DFT results

C1 N3 Zr4 in Pm-3m / r²SCAN / second-largest principal plasma energy ħω_p as a fraction of the largest 1
Br4 Cl3 F1 in Amm2 / r²SCAN+rVV10 with independent particles and HSE06's gap, at long wavelengths / zero-frequency birefringence at the independent-particle level 1.127 / independent-particle refractive index in the long-wavelength limit 2.21